formula, symmetry, theory, remark, result
Ba4Mn3O10, Cmce, r2SCAN, -, magnetic moment per atom 0.00 μ_B/atom
Fe2AlB2, P4/mbm, r2SCAN, -, ΔHf -0.30 eV atom⁻¹
TlSrHfF7, Cmcm, r2SCAN, -, volume per atom 17.8 Å³ per atom
Cs2Zn3TeS3, C2/m, HSE06, -, calculated E_gap 1.97 eV
Na2CuFe3O8, Pm, r2SCAN, the magnetic order is undecided, magnetic moment per atom 0.00 μ_B/atom
CoThBr6, R3, r2SCAN+U, -, calculated lowest direct bandgap 3.14 eV
SrSnN2, R-3m, HSE06, -, ΔHf -0.22 eV atom⁻¹
Na6Ge2O7, C2, HSE06, -, calculated E_gap 4.64 eV